DFT results

formula  symmetry  system  method  remark  result
GeRh2Ti  I4/mmm  -  OFR2  -  average DOS within approximately ±0.4 eV of the Fermi level 0.464 states/eV per atom
BaCu2LaSb2  P-3m1  -  r²SCAN  -  formation energy per atom -0.88 eV/atom
GeRu  P6/mmm  on the lattice of FeGe  MACE-MPA-0 (machine-learned potential)  -  lowest zone-center optical phonon frequency (negative if imaginary) 36.72 1/cm
Ba2Br6NaTl  R3  -  GGA-PBEsol  -  V/N 38.5 Å³/atom
I4MnRb2  I4/mmm  -1.5% biaxial strain in the (001) plane  PBEsol+DMFT  -  max. long-lived d moment (PM state) 4.853 μB; instantaneous d-shell moment (maximum over sites) 4.868 μB
Ga3AlAs4  R3m  -  GGA-PBEsol  without LO-TO splitting  top zone-centre optical mode 366 1/cm
CaO16W4Zn3  P2  -  r²SCAN  -  formation energy per atom -2.30 eV/atom
GeSiV2  P21  -  LAK  -  average DOS within approximately ±0.4 eV of the Fermi level 0.527 states/eV per atom